Computed values

1. clean TiN(100), reaction EtI → I* + C2H5* (EtI = iodoethane), supercell area 1.16 nm², p_gas = 10 Pa: transition-state theory on r2SCAN+rVV10 (remark: this method missed its lab check on sticking probabilities; no saddle was found) log10 of the one-way (forward) rate per site in s⁻¹ at 250 °C, with no reverse reaction 4.3
2. bare molybdenum(110), reaction MoO2Cl2 → MoO2Cl* + Cl* at a full inhibitor layer of benzoic acid (bound by PhCOOH → C7H5O2* + ½ H2; 2.0 per nm²), less one molecule per cell,, supercell area 1.54 nm², p_gas = 10 Pa: transition-state theory on r2SCAN+rVV10 (remark: not checked against measurements; with estimated vibrations) log10 of the one-way (forward) rate per site in s⁻¹ at 400 °C, with no reverse reaction 4.2
3. bare ruthenium(0001), reaction Ru(tmm)(CO)3 → Ru(tmm)(CO)2* + CO* (Ru(tmm)(CO)3 = tricarbonyl(trimethylenemethane)ruthenium) at a full inhibitor layer of phenylphosphonic acid (bound by PhPO3H2 → PC6H6O3* + ½ H2; 1.9 per nm²), less one molecule per cell,, supercell area 1.57 nm², p_gas = 10 Pa: transition-state theory on r2SCAN+rVV10 (remark: not checked against measurements; from a constrained structure, not a true saddle; no saddle was found; with estimated vibrations) log10 of the one-way (forward) rate per site in s⁻¹ at 250 °C, with no reverse reaction 4.2
4. a-HfO₂ slab with 6.7 surface OH per nm², reaction [CHO2]* + HfCl4 → Cl* + [CHO2]HfCl3* at a full inhibitor layer of HCOOH (bound by HCOOH + OH* → CHO2* + H2O; 6.7 per nm²), supercell area 1.19 nm², p_gas = 10 Pa: transition-state theory on r2SCAN+rVV10 (remark: not checked against measurements; from a constrained structure, not a true saddle; no saddle was found; one patch of a glass that a learned potential made; with estimated vibrations) log10 of the one-way (forward) rate per site in s⁻¹ at 250 °C, with no reverse reaction 4.1
5. bare cobalt(0001), reaction Ru(tmm)(CO)3 → Ru(tmm)(CO)2* + CO* (Ru(tmm)(CO)3 = tricarbonyl(trimethylenemethane)ruthenium) at a full inhibitor layer of trimethoxy(propyl)silane (bound by Si(nPr)(OMe)3 → SiC6H15O3* + ½ H2; 1.4 per nm²), supercell area 1.47 nm², p_gas = 10 Pa: transition-state theory on r2SCAN+rVV10 (remark: not checked against measurements; from a constrained structure, not a true saddle; the inhibitors move aside, over an unknown barrier; with estimated vibrations) log10 of the one-way (forward) rate per site in s⁻¹ at 250 °C, with no reverse reaction 4.2
6. bare copper(111), reaction Mo(PhEt)2 → MoC8H10* + C8H10* (Mo(PhEt)2 = bis(ethylbenzene)molybdenum), supercell area 1.48 nm², p_gas = 10 Pa: transition-state theory on r2SCAN+rVV10 (remark: this method missed its lab check on sticking probabilities; a structure isn't fully relaxed; crowded by its periodic images; the adsorbed molecule is an ion; the path was followed in a higher electronic state; the saddle may be that of another motion; with estimated vibrations) log10 of the one-way (forward) rate per site in s⁻¹ at 250 °C, with no reverse reaction -0.6